Simulation summary

Q: What does PBEsol on HSE06 geometries give for the C-Zr pair (CN–ZrAl) in wurtzite AlN (space group No. 186) (charge +1, spin 1/2, about C3v symmetry, nucleus: N with 4 Al at 1.90 to 1.96 Å, 5.08 Å from the atom with the most spin)?
A: The isotropic ¹⁴N hfcc is 0.77 MHz, the ¹⁴N anisotropic hyperfine constant b (A∥ = a + 2b) is 0.72 MHz, the ¹⁴N NQCC is 0.55 MHz and the net spin within the atom's Voronoi cell is 0.014 electrons.

Q: What does r²SCAN on HSE06 geometries give for the Si-H pair (Si_B–H_i) in c-BN (charge +1, spin 1/2, about C3v symmetry, nucleus: N with 4 B at 1.57 Å, 3.16 Å from the atom with the most spin, mean of 3 alike) (remark: this charge is never the stable one; in a test radical the isotropic part was over 25% off the all-electron value)?
A: The isotropic ¹⁴N hfcc is 4.66 MHz and the ¹⁴N anisotropic hyperfine constant b (A∥ = a + 2b) is 0.18 MHz.